Calculated properties

[r2SCAN] KCu4P3 [R-3m] (remark: without LO-TO splitting): ω_max(Γ) = 339 1/cm